{"compound": "BaCrO4", "space_group": "Cmcm", "system": "(100) surface, 7.7 Å film", "method": "DFT (r2SCAN)", "ionization energy [eV]": 7.4}
{"compound": "orthorhombic SbAsTe3", "space_group": "Pnma", "system": "2D slab, 2 monolayers", "method": "PBEsol+D3", "ionization energy [eV]": 4.6}
{"compound": "(1 1 0) cubic Sr2OsH6 surface", "space_group": "Fm-3m", "system": "8.0 Å thick", "method": "BLYP", "ionization energy [eV]": 3.4}
{"compound": "(1 0 0) tetragonal InAl2As2Sb surface", "space_group": "I-4m2", "system": "4.2 Å thick", "method": "DFT-LDA", "ionization energy [eV]": 5.3}
{"compound": "(1 0 0) orthorhombic Ag2SiS3 surface", "space_group": "Cmc21", "system": "5.7 Å thick", "method": "DFT (PBEsol)", "ionization energy [eV]": 5.7}
{"compound": "(11-20) rhombohedral Sr2AsI surface", "space_group": "R-3m", "system": "13.7 Å thick", "method": "PBEsol+D3", "ionization energy [eV]": 3.2}
{"compound": "(1 0 0) tetragonal ordered ZnS0.2Se0.4Te0.4 surface", "space_group": "I-4m2", "system": "8.2 Å thick", "method": "DFT-LDA", "ionization energy [eV]": 5.4}
{"compound": "(10-10) hexagonal RbNiBr3 surface", "space_group": "P63/mmc", "system": "12.5 Å thick", "method": "WC", "remark": "not the ground state", "ionization energy [eV]": 4.7}